Computed values

| compound | symmetry | system | method | result |
|---|---|---|---|---|
| IrRhSi2 | P21/m, #11 | no spin | DFT-r2SCAN | bulk modulus 219 GPa |
| CaGdO6Re | C222, #21 | - | DFT-r2SCAN | largest atomic moment 6.82 μB; magnetisation 0.00 T; lead of parallel spins over the best other order -4 meV per magnetic atom |